{"compound": "single Al atom on freestanding 1T-ZrS₂ monolayer with two S vacancies at nearest sites on opposite faces", "method": "HSE06+rVV10 on r2SCAN+rVV10 geometries", "remark": "the same calculation in r2SCAN+rVV10 missed its lab check; the empty opening is metastable", "relative energy of the deepest site (zero: adatom on pristine sheet) [eV]": -0.33, "transition-state energy of through-layer migration, adatom on the pristine layer as reference [eV]": 0.22}